Simulation summary

Compound & Case & Functional & Remark & Saddle-point energy with respect to the gaseous reactant [eV] \\
\hline
the reaction HCOOH* → HCO* + OH* on Mo(110) precovered with 5.3 I per nm² & 1.12 nm² cell & rev-vdW-DF2 & this method missed its lab check on clean surfaces' barriers; the layer rearranges into a higher form than its reference, and a lower one may exist; any barrier to entering the layer is left out & -0.57 \\